Simulation summary

[transition-state theory on PBEsol with r²SCAN+rVV10's prefactor] single Ru adatom on the W(110) surface alloy with 25 at.% Ga in the outermost layer (remark: not checked against measurements; the added element's arrangement is assumed; the prefactor is assumed, and may be tenfold off): rate per path of exchange with a surface atom (25 °C) = 0.0067 s⁻¹, rate per path of exchange with a surface atom (100 °C) = 5.2 s⁻¹, rate per path of exchange with a surface atom (250 °C) = 10000 s⁻¹, rate per path of exchange with a surface atom (400 °C) = 680000 s⁻¹